| formula | space group | system | method | remark | result | experiment |
|---|---|---|---|---|---|---|
| monoclinic AgZnGaSe₃ | Cm, no. 8 | neutral Ga_Ag defect, 36 atoms/cell | r²SCANh | - | theoretical width of the largest electronic gap close to E_F 1.472 eV; theoretical energy separation between the highest filled and lowest empty states 1.472 eV | - |
| Rh3NiAl6 | P3m1 | - | PET-OMat-S (machine-learned potential) | - | polycrystalline shear modulus in the Voigt-Reuss-Hill approximation 57.61 GPa; aggregate Young's modulus Y (VRH) 151.9 GPa; elastic stiffness coefficient c11 211.2 GPa; elastic stiffness coefficient c12 103.8 GPa; elastic stiffness coefficient c13 96.36 GPa; elastic stiffness coefficient c33 242.7 GPa | - |
| ZnGaSnSb3 | Imm2 | neutral Sb vacancy (next to 2 Sn and 2 Zn), 30-atom cell, from the pure elements | DFT-r2SCAN | - | formation energy E_f 1.22 eV | - |
| ramsdellite-type titanium(IV) oxide | - | (100) surface, d_slab = 4.7 Å | DFT-PBEsol | - | EA 4.76 eV | TiO2 (rutile, P42/mnm): electron affinity 4 eV (single crystal, vacuum-reduced n-type, derived using Au work function 4.9 eV, Au Schottky barrier height) |
| monoclinic Sr₃GaSb₃ | P2₁/c, no. 14 | Zn_Ga defect (site 1 of 2), substitution level 1/8 | DFT-PBEsol | doubtful | substitution energy 0.06 eV | - |
| BaMnF4 | Cmc21 | (010) surface, 22.6 Å film | HSEsol | not the ground state | EA 1.45 eV | - |
| La2Pt6Ga | C2/m | - | DFT-PBEsol | - | theoretical bandgap 0.00 eV | - |
| chalcopyrite CdGeP2 | I-42d | Ti substituting for Cd, 1 in 8 | MACE-MPA-0 (machine-learned potential) | - | substitution energy -0.39 eV | - |
| monoclinic SrMg₂Ag₉ | C2/m, no. 12 | In_Ag defect (site 1 of 3), substitution level 1/27 | DFT-PBEsol | doubtful | substitution energy -0.16 eV | - |
| orthorhombic Sc₂Pd₂Ge₃ | Cmcm, no. 63 | (110) surface, d_slab = 7.8 Å | HSEsol | doubtful: it includes the strain energy of another functional's geometry | specific surface energy 1.53 J/m² | - |
| monoclinic Hf₃ZrN₂ | C2/m, no. 12 | F_N defect (next to 4 Hf and 2 Zr), substitution level 1/12 | SOGGA | doubtful: it includes the strain energy of another functional's geometry | substitution energy 0.78 eV | - |
| tetragonal LaYSbO₂ | I4mm, no. 107 | - | DFT-HSE06 | - | density of states within about 0.4 eV of the Fermi energy 0.133 states/eV per atom | - |
| InSb₅Se₄Te₅ | - | neutral In_Te defect (site 3 of 5) in a sheet, 30-atom host supercell, chemical potentials taken from the elemental phases | DFT-r2SCAN | - | formation energy E_f 1.49 eV | - |
| monoclinic Ca₂SOCl₂ | C2, no. 5 | - | optB88-vdW | doubtful: it includes the strain energy of another functional's geometry | E_mix (ref. CaOCl and CaSCl, both C2/m) -25.96 meV atom⁻¹ | - |
| BaMgPb | P4/nmm | - | PET-OMAD-S (machine-learned potential) | - | B_0 26 GPa | - |
| orthorhombic Ru₃Rh | Imm2, no. 44 | (100) surface, d_slab = 5.4 Å | HSEsol | - | theoretical bandgap 0.00 eV | - |
| hexagonal CaLaPt₂Ni₆B₂ | P6/mmm, no. 191 | neutral Ni_B defect, 36-atom host supercell, chemical potentials taken from the elemental phases | r²SCAN+rVV10 | - | formation energy E_f 3.23 eV | - |
| Ta₂Rh₂In | - | (001)-cut slab, slab thickness of about 8 Å, indexed in the ordered cell, Ta atoms nearest the surface replaced with V | rVV10 | - | work function 4.09 eV | - |
| orthorhombic Pt₁₃Ni₃ | Amm2, no. 38 | neutral Vac_Ni defect (next to 1 Ni and 11 Pt), 32 atoms/cell | HISS | doubtful: the run may have ended in a false, metastable or unconverged electronic or spin state | density of states within about 0.4 eV of the Fermi energy 0.500 states/eV per atom; spin polarisation in the vicinity of the Fermi level -17.57 %; net spin magnetization integrated over the cell 17.06 μ_B; maximum local spin moment 1.547 μ_B | - |
| tetragonal TiPt₂Cu | P4/mmm, no. 123 | (110) surface, d_slab = 4.6 Å | DFT-HSE06 | - | density of states within about 0.2 eV of the Fermi energy 0.302 states/eV per atom | - |
| trigonal Ta₄Nb₅ | P3̄m1, no. 164 | (101̄0) surface, d_slab = 4.0 Å | HISS | - | theoretical bandgap 0.00 eV | - |
| SrMgAgAl2 | Imm2 | neutral Sr vacancy, 25-atom cell, from the pure elements | rev-vdW-DF2 | doubtful: it includes the strain energy of another functional's geometry | formation energy E_f 3.16 eV | - |
| orthorhombic Rb₂CuAuI₄Br₂ | Fmmm, no. 69 | - | DFT-HSE06 | - | average volume per atom 39.2 Å³ per atom | - |
| SrZn2 | - | (10-11) film, about 14 Å thick, with Eu for the outermost Sr | DFT-PBEsol | - | density of states within about 0.2 eV of the Fermi energy 0.966 states/eV per atom; spin polarisation in the vicinity of the Fermi level 19.55 %; maximum local spin moment 6.876 μ_B | - |
| trigonal HfNbSnS₆ | P312, no. 149 | 2D slab, 2-layer stack | r²SCAN+rVV10 | - | work function 5.85 eV | - |
| monoclinic Ba₂Hf₂ZrO₈ | C2/m, no. 12 | - | DFT (LDA) | doubtful: it includes the strain energy of another functional's geometry | formation energy from the elements -3.62 eV per atom | - |
| tetragonal Rh₈Cu | I4/mmm, no. 139 | (110) surface, d_slab = 11.3 Å | PET-OMat-S (machine-learned potential) | - | specific surface energy 2.33 J/m² | - |
| monoclinic ScIn₂Al₃N₆ | Cm, no. 8 | neutral Al_In defect (site 1 of 2), 36 atoms/cell | DFT-HSE06 | - | theoretical width of the largest electronic gap close to E_F 3.074 eV; theoretical energy separation between the highest filled and lowest empty states 3.074 eV | - |
| orthorhombic copper germanium selenide | - | Mn_Cu defect, substitution level 1/10 | PBEsol+DMFT | - | highest long-lived on-site d-electron moment in the paramagnetic (PM) phase 4.389 μ_B; largest instantaneous d-shell magnetic moment 4.441 μ_B | - |
| rhombohedral Ba₅Sr₂ | R3̄m, no. 166 | (112̄0) surface, d_slab = 6.8 Å | SevenNet-0 (machine-learned potential) | - | specific surface energy 0.05 J/m² | - |
| tetragonal Sc₂MnS₄ | I4₁/amd, no. 141 | Y_Sc defect, substitution level 1/8 | DFT-PBEsol | not the ground state | net spin magnetization integrated over the cell 20 μ_B; maximum local spin moment 4.111 μ_B | - |
| SnWMoS6 | Cm | - | PET-OMat-S (machine-learned potential) | doubtful: it includes the strain energy of another functional's geometry | formation energy from the elements -0.45 eV per atom | - |